DFT results

Ge [Fd-3m], ordered alloy with Zn on 1 of 16 Ge sites, neutral Ge15Zn cell of symmetry F-43m, in shear on (111) along [11-2], other stresses relaxed | r2SCAN meta-GGA | separation of the germanium–zinc neighbours most extended by the load when sheared to 38.5% strain 2.564 angstrom